First-principles data

Crystal  Space group  Functional  Remark  ΔH_mix relative to Sc₄TaN₅ (Immm) and Sc₄TaP₅ (Immm) [meV atom⁻¹]
Sc₄TaP₃N₂  Imm2, #44  DFT-r2SCAN  doubtful: the cell and its end members may not have kept one structure  265.0
Sc4TaP4N  Immm  DFT-PBEsol  doubtful: the cell and its end members may not have kept one structure  163.2